Simulation summary

According to r2SCAN on HSE06 geometries, zinc replacing aluminum paired with zirconium replacing aluminum (Zn_Al–Zr_Al) in AlN (aluminum nitride) (charge -1, spin 1/2, about Cs symmetry, nucleus: N with 3 Al at 1.86 to 1.87 Å and 1 Zr at 2.26 Å, 2.26 Å from the atom with the most spin) has a CQ(¹⁴N) of 0.30 MHz and a net spin within the atom's Voronoi cell of 0.050 electrons.
At the r2SCAN on HSE06 geometries level, Al on B's site next to O on N's site in h-BN in P63/mmc (at the measured lattice, charge 0, spin 1/2, about Cs symmetry, nucleus: N with 3 B at 1.44 to 1.47 Å, 1.47 Å from the atom with the most spin, mean of 2 alike) shows a CQ(¹⁴N) of -0.52 MHz and a net spin within the atom's Voronoi cell of 0.054 electrons.
According to r2SCAN on HSE06 geometries, niobium replacing gallium (Nb_Ga) in GaN (gallium nitride) (charge 0, spin 1, about C3v symmetry, nucleus: N with 3 Ga at 1.93 to 1.94 Å and 1 Nb at 2.07 Å, 2.07 Å from the atom with the most spin, mean of 3 alike) has a CQ(¹⁴N) of -1.46 MHz and a net spin within the atom's Voronoi cell of 0.063 electrons.
At the DFT-HSE06 level, C on Si's site next to Hf on Si's site in beta-Si3N4 in P63/m (charge -1, spin 1/2, about Cs symmetry, nucleus: N with 1 C at 1.46 Å and 2 Si at 1.74 to 1.78 Å, 1.46 Å from the atom with the most spin, mean of 2 alike) (remark: the sign means little, as η is near 1) shows a CQ(¹⁴N) of -3.35 MHz and a η of 0.95.